At the HSE12 level, rhombohedral Mg₂PH (No. 166) shows a calculated band gap of 2.9 eV.